We ran BEEF-vdW, on RPBE's structures on a (11-21)-oriented surface of C40 NbSi2 (P6222, #180) (slab: large) and found that its adsorption energy of H by BEEF-vdW is -0.03 eV.

When a (112)-oriented surface of TiAl2Si (I-4m2, #119) is calculated with BEEF-vdW, on RPBE's structures, the adsorption energy of H by BEEF-vdW is -0.38 eV, the adsorption energy of N by BEEF-vdW is -1.29 eV and the adsorption energy of H less that of N by BEEF-vdW is 0.90 eV.

We ran BEEF-vdW, on RPBE's structures on a (02-21)-oriented surface of NiCo3Sn6Te6 (R-3, #148) and found that its adsorption energy of H by BEEF-vdW is -0.25 eV, its adsorption energy of O by BEEF-vdW is 0.74 eV and its adsorption energy of H less that of O by BEEF-vdW is -1.00 eV.

We ran BEEF-vdW, on RPBE's structures on a (001)-oriented surface of Ti2CN (P4/nmm, #129) (slab: large) and found that its adsorption energy of H by BEEF-vdW is 0.64 eV.